Simulation summary

With r²SCAN+D3(BJ), we obtain for GeGa2Te4 (space group #166) (under 1.5 GPa pressure) an a of 3.900 Å, a lattice parameter c of 41.53 Å, a theoretical density of 6.580 g/cc, a mean nearest-neighbour (NN) spacing of 2.732 Å, a shortest Ge–X distance (X in the first shell) of 2.810 Å and a d_max from Ge to its first coordination shell of 2.810 Å.

Calculations on La3Co2Ga5Sn4 (space group #71) with DFT-PBE yield an a of 4.353 Å, a lattice constant b of 11.01 Å and a lattice parameter c of 12.87 Å.

Calculations on Nb2CN (space group #44) ((010) plane strained biaxially by +3%) with DFT-PBE yield an a of 3.097 Å, a lattice constant b of 5.687 Å, a lattice parameter c of 5.367 Å, a theoretical density of 7.444 g/cc, a mean nearest-neighbour (NN) spacing of 2.258 Å and a shortest C–X distance (X in the first shell) of 2.269 Å.

Calculations on AuCu3Sn4 (space group #12) with DFT-PBEsol yield an a of 12.49 Å, a lattice constant b of 4.193 Å, a lattice parameter c of 7.223 Å, a theoretical density of 9.252 g/cc, a mean nearest-neighbour (NN) spacing of 2.589 Å and an angle β between the conventional lattice vectors a and c of 125.1 deg.